Simulation summary

Within GGA-PBEsol, FeMnSiV (#25) ((4,4) superlattice) (remark: doubtful) is found to have an electronic density of states near the Fermi level (within about 0.4 eV) of 1.025 states/eV per atom, a spin polarization ratio near the Fermi energy of 10.16 % and a largest local spin magnetic moment μ$_{spin}$ of 2.132 μB. B2 RuV was studied in LAK, where its theoretical energy gap equals 0.0 eV. In the lab, it shows a band gap of 0 eV (CsCl type, a metal, no gap). PdTaV (#11) ((2,2) superlattice) was studied in r²SCAN, where its reflectance (589 nm) equals 59.59 %, its real part of the complex refractive index at 589 nm equals 3.492, its imaginary part of the refractive index at 589 nm equals 3.794, its real part of the complex refractive index at 193 nm equals 1.292 and its imaginary part of the refractive index at 193 nm equals 2.465. LaOs$_4$Y (#216) ((1,1) superlattice) was studied in GGA-PBEsol, where its ΔH$_f$ equals -0.1 eV per atom. Within r2SCAN+rVV10, Cu$_2$Ni$_2$RhTi (#115) ((2,2) superlattice) (remark: doubtful: the average over energy may be far from the value at the Fermi level itself, and can even change the other way) is found to have an electronic density of states near the Fermi level (within about 0.4 eV) of 0.825 states/eV per atom. Within HSE, D03 TaW$_3$ is found to have a ΔH$_f$ of -0.1 eV per atom. Within BLYP, AuCdTi$_2$ (#99) ((1,1) superlattice) is found to have a theoretical energy gap of 0.0 eV. Within r2SCAN+D3(BJ), a sheet of VSe2H (two layers, parallel, Se over Se) is found to have a theoretical energy gap of 1.4 eV. AgCuS$_4$Sc$_2$ (#82) ((1,1) superlattice) was studied in HSE12s, where its theoretical energy gap equals 2.6 eV. Within PET-MAD-S 1.6+D3(BJ) (machine-learned potential), AlAsHRb (#160) is found to have a bulk elastic modulus of 37 GPa. S$_2$Se$_2$SnZr (#8) was studied in r2SCAN+D3(BJ), where its ΔH$_f$ equals -1.1 eV per atom. ordered AlP$_{0.5}$Sb$_{0.5}$ (#166) was studied in r2SCAN+D4, where its reflectance (589 nm) equals 36.19 %, its real part of the complex refractive index at 589 nm equals 2.982, its imaginary part of the refractive index at 589 nm equals 1.684, its real part of the complex refractive index at 193 nm equals 0.903 and its imaginary part of the refractive index at 193 nm equals 2.695. Within GGA-PBEsol, IrO$_4$Ru (#4) ((2,2) superlattice) is found to have a V/N of 9 Å³/atom. Within r²SCAN, ordered TaMo$_{1.5}$W$_{1.5}$ (#59) ((2,2) superlattice) is found to have a ΔH$_f$ of -0.1 eV per atom. Within PET-OMat-S (machine-learned potential), CrMgN$_2$ (#194) is found to have a Hill-averaged shear modulus G$_H$ of 184.8 GPa, a Young's modulus (Voigt–Reuss–Hill average) of 441.4 GPa, an elastic stiffness coefficient c$_{11}$ of 514.8 GPa, an elastic stiffness coefficient c$_{12}$ of 168.6 GPa, an elastic stiffness coefficient c$_{13}$ of 74.19 GPa and an elastic stiffness coefficient c$_{33}$ of 507.7 GPa. Within HSE, HfZrTiAlN (Pmma) (2 + 2 superlattice) is found to have a V/N of 16 Å³/atom.